Calculated properties

With RPBE//rev-vdW-DF2, we obtain for CH3CHI adsorbed on Ru(0001) precovered with p-cymene at 0.6 molecules per nm² (1.59 nm² cell, cymene: p-cymene) (remark: the same calculation in rev-vdW-DF2 missed its lab check on clean surfaces; the clean surface's cell may differ in width) a weakening of adsorption relative to the clean surface (positive if weaker) of 0.03 eV. With RPBE//rev-vdW-DF2, we obtain for TaCl5 adsorbed on Al-terminated Al3Ta(110) precovered with 17.2 H per nm² (1.4 nm² cell) (remark: the same calculation in rev-vdW-DF2 missed its lab check on clean surfaces; the surface itself rearranges; it may split as it lands; the search may have missed a lower arrangement of the layer; may include a further rebuilding of the surface; it binds differently on the clean surface) a weakening of adsorption relative to the clean surface (positive if weaker) of 0.50 eV. With optB88-vdW//rev-vdW-DF2, we obtain for CH3O adsorbed on Rh(211) precovered with 1.7 hfac per nm² (1.78 nm² cell, hfac: hexafluoroacetylacetonate) (remark: the same calculation in rev-vdW-DF2 missed its lab check on clean surfaces; the layer has a lower arrangement that the search missed; the search may have missed a lower arrangement of the layer; the clean surface's cell may differ in width) a weakening of adsorption relative to the clean surface (positive if weaker) of -0.07 eV. With rev-vdW-DF2, we obtain for Si3H8 adsorbed on Si-terminated NbSi2(10-12) precovered with 5.2 I per nm² (supercell area of 1.53 nm²) (remark: this method missed its lab check on clean surfaces; an adsorbed state may be short-lived; it may split as it lands; it binds differently on the clean surface) a weakening of adsorption relative to the clean surface (positive if weaker) of 0.97 eV. Calculations on AlH(CH3) on Al-terminated RuAl(100) with 2.5 acac nm⁻² preadsorbed (1.61 nm² cell, acac: acetylacetonate) with RPBE//rev-vdW-DF2 (remark: the same calculation in rev-vdW-DF2 missed its lab check on clean surfaces; the clean surface's cell may differ in width) yield a weakening of adsorption relative to the clean surface (positive if weaker) of -0.39 eV. With RPBE//rev-vdW-DF2, we obtain for W(CH3)6 adsorbed on (112)-oriented, Si-terminated tetragonal WSi2 after predeposition of 14.5 Si atoms per nm² (supercell area of 1.24 nm²) (remark: the same calculation in rev-vdW-DF2 missed its lab check on clean surfaces; an adsorbed state may be short-lived; the search may have missed a lower arrangement of the layer; it binds differently on the clean surface) a weakening of adsorption relative to the clean surface (positive if weaker) of 0.51 eV. With rev-vdW-DF2, we obtain for SiHI2 adsorbed on silicon-terminated Mo3Si(110) after deposition of 11.8 at./nm² of silicon (supercell area of 1.35 nm²) (remark: this method missed its lab check on clean surfaces; an adsorbed state may be short-lived) a weakening of adsorption relative to the clean surface (positive if weaker) of 0.87 eV. Calculations on CH2OH adsorbed on Mo(321) precovered with 2.4 (Cp) per nm² (1.67 nm² cell) with RPBE//rev-vdW-DF2 (remark: the same calculation in rev-vdW-DF2 missed its lab check on clean surfaces; the layer has a lower arrangement that the search missed; the clean surface's cell may differ in width) yield a weakening of adsorption relative to the clean surface (positive if weaker) of 0.95 eV. With RPBE//rev-vdW-DF2, we obtain for Mo(N(CH3)2)4 adsorbed on Si-terminated tetragonal MoSi2(112) precovered with 4.8 CH3 per nm² (supercell area of 1.65 nm²) (remark: the same calculation in rev-vdW-DF2 missed its lab check on clean surfaces; an adsorbed state may be short-lived; it binds differently on the clean surface) a weakening of adsorption relative to the clean surface (positive if weaker) of 0.62 eV. Calculations on Ni(iPr-amd)2 adsorbed on Al/Ni-terminated NiAl(110) precovered with 21.9 Ni per nm² (1.64 nm² cell, iPr-amd: N,N'-diisopropylacetamidinate) with RPBE//rev-vdW-DF2 (remark: the same calculation in rev-vdW-DF2 missed its lab check on clean surfaces; may include the slab's own magnetism; it binds differently on the clean surface) yield a weakening of adsorption relative to the clean surface (positive if weaker) of -2.13 eV. Calculations on SiH4 adsorbed on Si-terminated IrSi(011) (axes b < a < c) precovered with 2.5 CH2CHCH2 per nm² (supercell area of 1.57 nm²) with optB88-vdW//rev-vdW-DF2 (remark: the same calculation in rev-vdW-DF2 missed its lab check on clean surfaces; an adsorbed state may be short-lived) yield a weakening of adsorption relative to the clean surface (positive if weaker) of -0.04 eV. With optB88-vdW//rev-vdW-DF2, we obtain for H* on Ir(111) precovered with 1.9 hfac/nm² (1.61 nm² cell, hfac: hexafluoroacetylacetonate) (remark: the same calculation in rev-vdW-DF2 missed its lab check on clean surfaces; the clean surface's cell may differ in width) a weakening of adsorption relative to the clean surface (positive if weaker) of 0.03 eV. Calculations on ScBr3 adsorbed on Al/Sc-terminated Al3Sc(111) precovered with 8.6 CH3 per nm² (1.16 nm² cell) with r²SCAN+rVV10//rev-vdW-DF2 (remark: the same calculation in rev-vdW-DF2 missed its lab check on clean surfaces; the layer rearranges into a higher form than its reference, and a lower one may exist; it binds differently on the clean surface) yield a weakening of adsorption relative to the clean surface (positive if weaker) of 1.80 eV. With rev-vdW-DF2, we obtain for CoCp2 adsorbed on Co/Si-terminated CoSi(100) precovered with 10.2 H per nm² (supercell area of 1.56 nm²) (remark: this method missed its lab check on clean surfaces; includes a transfer of charge that depends on the cell, and is probably overstated; it binds differently on the clean surface) a weakening of adsorption relative to the clean surface (positive if weaker) of 0.18 eV. Calculations on SiH3SiHSiH3 adsorbed on Ru/Si-terminated CsCl-type RuSi(110) precovered with 12.3 O per nm² (supercell area of 0.97 nm²) with r²SCAN+rVV10//rev-vdW-DF2 (remark: the same calculation in rev-vdW-DF2 missed its lab check on clean surfaces; the surface itself rearranges; the layer rearranges into a lower form than its reference; a bond is so stretched that an adsorbate may be little more than its pieces; an adsorbed state may be short-lived; the search may have missed a lower arrangement of the layer; may include a further rebuilding of the surface; the clean surface was searched harder than the layer) yield a weakening of adsorption relative to the clean surface (positive if weaker) of 2.56 eV. Calculations on SiH4 adsorbed on Si-terminated NiSi2(111) precovered with 15.6 Ni per nm² (supercell area of 1.15 nm²) with optB88-vdW//rev-vdW-DF2 (remark: the same calculation in rev-vdW-DF2 missed its lab check on clean surfaces; it binds differently on the clean surface) yield a weakening of adsorption relative to the clean surface (positive if weaker) of -1.02 eV. With RPBE//rev-vdW-DF2, we obtain for AlH(CH3)2 adsorbed on Al-terminated θ-CuAl2(001) precovered with 6.8 I per nm² (1.46 nm² cell) (remark: the same calculation in rev-vdW-DF2 missed its lab check on clean surfaces; the surface itself rearranges; an adsorbed state may be short-lived; it binds differently on the clean surface) a weakening of adsorption relative to the clean surface (positive if weaker) of 0.95 eV. With r²SCAN+rVV10//rev-vdW-DF2, we obtain for Al(C2H5)3 on aluminum-terminated γ-TiAl(110) with a pre-existing iodine coverage of 6.6 atoms per nm² (supercell area of 1.37 nm²) (remark: the same calculation in rev-vdW-DF2 missed its lab check on clean surfaces; the surface itself rearranges; an adsorbed state may be short-lived; it may split as it lands; may include a further rebuilding of the surface; the slab's lower magnetic state isn't used; it binds differently on the clean surface) a weakening of adsorption relative to the clean surface (positive if weaker) of 0.57 eV. Calculations on Ni(CH2CHCH2)2(ads) on (Ni,Si)-terminated NiSi(111) with preadsorbed Ni (7.8 nm⁻²) (supercell area of 1.16 nm²) with optB88-vdW//rev-vdW-DF2 (remark: the same calculation in rev-vdW-DF2 missed its lab check on clean surfaces; an adsorbed state may be short-lived; it binds differently on the clean surface) yield a weakening of adsorption relative to the clean surface (positive if weaker) of -0.59 eV. With rev-vdW-DF2, we obtain for Si2Cl6 adsorbed on silicon-terminated PtSi(011) (lattice axes b < a < c) with a precoverage of 17.7 Pt per nm² (supercell area of 1.58 nm²) (remark: this method missed its lab check on clean surfaces; it binds differently on the clean surface) a weakening of adsorption relative to the clean surface (positive if weaker) of -0.26 eV. Calculations on SiH3Cl on Si-terminated CoSi2(111) with 3.4 acac nm⁻² preadsorbed (1.49 nm² cell, acac: acetylacetonate) with optB88-vdW//rev-vdW-DF2 (remark: the same calculation in rev-vdW-DF2 missed its lab check on clean surfaces; the layer has a lower arrangement that the search missed; the clean surface's cell may differ in width) yield a weakening of adsorption relative to the clean surface (positive if weaker) of 0.05 eV. With r²SCAN+rVV10//rev-vdW-DF2, we obtain for TiCpCl3 adsorbed on Si-terminated C54-TiSi2(111) precovered with 17.6 Ti per nm² (supercell area of 1.36 nm²) (remark: the same calculation in rev-vdW-DF2 missed its lab check on clean surfaces; the program warned about an electronic state; an adsorbed state may be short-lived; it may split as it lands; it binds differently on the clean surface) a weakening of adsorption relative to the clean surface (positive if weaker) of -4.07 eV.